Computed values

DFT (r2SCAN) predicts that Sr12(O2)13 (P-1) has a calculated bandgap energy of 0.39 eV.

DFT (r2SCAN) predicts that RbAgF6 (R-3) has a net magnetic moment μ of 0.00 μB/atom.

DFT (PBE) predicts that hexagonal KPb2 (P63/mmc, no. 194) has a heat of formation of -0.19 eV/atom.

DFT (r2SCAN) gives Y2Fe17C3 (R-3m) a bulk modulus B_0 of 155 GPa.